{"compound": "an extra C atom in amorphous W2C", "system": "in one cell, at the highest saddle of the easiest endless path, with nearby atoms C 1.90, C 1.91, W 2.04, W 2.07, W 2.16, W 2.21, W 2.48 Å away, without zero-point energy", "method": "RPBE on rescaled r2SCAN geometries", "remark": "not checked against measurements; exchange with the host's own atoms wasn't searched, and may be easier; for H in metallic glasses such barriers are mostly above the measured ones; a learned potential made the glass", "apparent activation energy of permeation per atom, diamond reference [eV]": 2.05, "E_a for diffusion [eV]": 2.40}